First-principles data

| Formula | System | Method | Q_Bader(Ga), mean [e] | Q_Bader(Sb), mean [e] | Q_Bader(N), mean [e] |
|---|---|---|---|---|---|
| Sb-doped layered hexagonal GaN (16.7% of cation sites, layers held flat) | fully relaxed, single Ga40Sb8N48 SQS | r²SCAN+rVV10 | 1.63 | 1.60 | -1.62 |